## inverse perovskite Sr3GeO in Pnma
r2SCAN + spin-orbit coupling results
remark: The undoped crystal's own electrons and holes change the coefficient by 10 μV/K or more up to 10¹⁸ per cm³ at 600 K and up to 10¹⁹ at 900 K, and the second set's often at heavier doping and lower temperature too. Those values hang on the gap, and on giving electrons and holes the same relaxation time. r2SCAN usually makes a gap too narrow. HSE06 gives these bands a gap of 0.70 eV
intrinsic electrical conductivity divided by the relaxation time at 300 K: 3.4e-05 ×10¹⁸ per Ω m s
intrinsic electrical conductivity divided by the relaxation time at 600 K: 0.020 ×10¹⁸ per Ω m s
intrinsic electrical conductivity divided by the relaxation time at 900 K: 0.22 ×10¹⁸ per Ω m s

## TlErS2 in R-3m
r2SCAN + spin-orbit coupling results
undoped conductivity σ along lattice vector a divided by scattering time τ at 900 K: 0.00046 ×10¹⁸ per Ω m s
undoped electrical conductivity over relaxation time along the c axis at 900 K: 0.0010 ×10¹⁸ per Ω m s